Calculated properties

| Formula | Symmetry | System | Theory | Remark | Result |
|---|---|---|---|---|---|
| CdZn6S7 | C2 | Sb on the Zn site (site 3 of 3), 1 out of 12 | r2SCAN meta-GGA | doubtful | total spin moment ms of the cell 0.500 μ_B; largest atomic spin magnetic moment 0.166 μ_B |
| M-fergusonite lutetium niobate | - | Br on the O site (4-fold site), 1 out of 16 | r2SCAN+D3(BJ)-ATM | - | total spin moment ms of the cell 1 μ_B; largest atomic spin magnetic moment 0.445 μ_B |
| Pb4AsI5 | P-1 | neutral Pb-on-I antisite (site 1 of 3), supercell size: 30 atoms | r2SCAN+rVV10 | doubtful | total spin moment ms of the cell 1 μ_B; largest atomic spin magnetic moment 0.391 μ_B |
| MgCdZnO3 | P6_3mc | neutral Zn vacancy, supercell size: 48 atoms | r2SCAN meta-GGA | - | total spin moment ms of the cell 1.986 μ_B; largest atomic spin magnetic moment 0.500 μ_B |
| ilmenite-type zinc metastannate | - | Mo on the Zn site, 1 out of 8 | r2SCAN meta-GGA | doubtful: the moment doesn't fit the electron count, so bands are partly filled on this k-mesh | total spin moment ms of the cell 2.975 μ_B; largest atomic spin magnetic moment 1.955 μ_B |
| Te4O9 | R-3 | Fe on the Te site (6-fold site), 1 out of 8 | PBEsol+U+SOC | doubtful: the moment doesn't fit the electron count, so bands are partly filled on this k-mesh | total spin moment ms of the cell 3.225 μ_B; largest atomic spin magnetic moment 3.052 μ_B; maximum on-site orbital magnetic moment (absolute value) 0.010 μ_B |
| Mg2ZnO3 | Cmmm | neutral Mg vacancy (site 3 of 3), supercell size: 48 atoms | SOGGA | doubtful | total spin moment ms of the cell 0.185 μ_B; largest atomic spin magnetic moment 0.014 μ_B |
| RbKNaSb | F-43m | Sn on the Sb site, 1 out of 8 | r2SCAN meta-GGA | - | total spin moment ms of the cell 1 μ_B; largest atomic spin magnetic moment 0.448 μ_B |
| InGa5P2As4 | Pmm2 | neutral As vacancy (site 4 of 4), supercell size: 24 atoms | DFT (PBEsol) | doubtful | total spin moment ms of the cell 0.119 μ_B; largest atomic spin magnetic moment 0.009 μ_B |
| PbB4O7 | Pmn21 | Ga substituting for Pb, 1 in 4 | r2SCAN+rVV10 | - | total spin moment ms of the cell 1 μ_B; largest atomic spin magnetic moment 0.267 μ_B |
| Li2HgSiSe4 | I-42m | neutral Li vacancy, supercell size: 32 atoms | r2SCAN meta-GGA | doubtful | total spin moment ms of the cell 0.336 μ_B; largest atomic spin magnetic moment 0.041 μ_B |
| NaLi2InF6 | R3 | neutral Li vacancy (site 2 of 2), supercell size: 40 atoms | r2SCAN+D3(BJ) | - | total spin moment ms of the cell 1 μ_B; largest atomic spin magnetic moment 0.091 μ_B |
| K2B2S7 | P-1 | neutral K vacancy, supercell size: 44 atoms | r2SCAN+rVV10 | doubtful: the moment doesn't fit the electron count, so bands are partly filled on this k-mesh | total spin moment ms of the cell 0.849 μ_B; largest atomic spin magnetic moment 0.048 μ_B |
| anatase-type TaNO | - | neutral Ta vacancy, supercell size: 30 atoms | r2SCAN+D3(BJ) | - | total spin moment ms of the cell 3 μ_B; largest atomic spin magnetic moment 1.481 μ_B |
| Ag4Br3I | I-42m | neutral I vacancy, supercell size: 32 atoms | BEEF-vdW | doubtful | total spin moment ms of the cell 0.244 μ_B; largest atomic spin magnetic moment 0.010 μ_B |
| tetragonal tungsten trioxide | P4/ncc | Au on the W site, 1 out of 8 | r2SCAN+rVV10 | - | total spin moment ms of the cell 1 μ_B; largest atomic spin magnetic moment 0.570 μ_B |
| potassium magnesium chloride | P4/mbm | Te on the Cl site (4-fold site), 1 out of 24 | vdW-DF-cx | - | total spin moment ms of the cell 1 μ_B; largest atomic spin magnetic moment 0.778 μ_B |
| Ca2OsInO6 | P21/c | neutral Ca-on-In antisite, 40-atom cell | B3LYP | not the ground state | total spin moment ms of the cell 11 μ_B |
| K3NO3 | I4cm | Sr on the K site (6-fold site), x_Sr = 16.7% | LAK | - | total spin moment ms of the cell 1 μ_B; largest atomic spin magnetic moment 0.250 μ_B |
| ZrTiI4 | - | Ta on the Zr site in a sheet, 1 out of 6 | HSE06 hybrid DFT | - | total spin moment ms of the cell 1 μ_B; largest atomic spin magnetic moment 1.321 μ_B |
| MgNi2IrO6 | R3 | Pt on the Ni site (site 1 of 2), 1 out of 8 | r2SCAN+rVV10 | - | total spin moment ms of the cell 11.98 μ_B; largest atomic spin magnetic moment 1.415 μ_B |
| Cd2Zn4S3Se3 | P3m1 | neutral Zn vacancy (site 4 of 4), 48-atom cell | r2SCAN+D4 | doubtful | total spin moment ms of the cell 0.216 μ_B; largest atomic spin magnetic moment 0.028 μ_B |
| Ag2In2GeO6 | C2/m | neutral In vacancy, supercell size: 33 atoms | r2SCAN+D3(BJ) | doubtful: the moment doesn't fit the electron count, so bands are partly filled on this k-mesh | total spin moment ms of the cell 1.39 μ_B; largest atomic spin magnetic moment 0.197 μ_B |
| Rb2ZrCl2I4 | C2/m | Nb substituting for Zr, 1 in 4 | r2SCAN+D3(BJ) | - | total spin moment ms of the cell 1 μ_B; largest atomic spin magnetic moment 0.693 μ_B |